Calculations on a Zn atom (bonded to 4 O at 1.94 to 2.09 Å) in amorphous phase of InGaZnO4 (3 K/ps quench) (no defects, quench #4) with HSE06 on r²SCAN geometries (remark: such values missed their lab check; a learned potential made the glass) yield a QCC C_Q for Zn-67 of 31.2 MHz.